DFT results

r²SCAN+rVV10 run on In2Te3 (#12) finished: elastic tensor component C46 = 2.2 GPa
DFT (r2SCAN) run on LaPd2Zn (#166) finished: (ρλ)_max (worst transport axis) = 22.8 ×10⁻¹⁶ Ω m²
DFT (r2SCAN) run on YV6Sn2Ge4 (#191) finished: mean Bader atomic volume of yttrium = 14.2 Å³, mean Bader atomic volume of vanadium = 11.9 Å³, mean Bader atomic volume of tin = 22.2 Å³, mean Bader atomic volume of germanium = 21.1 Å³
DFT (r2SCAN) run on Mg2Au5 (#15) finished: calculated band gap with SOC = 0.00 eV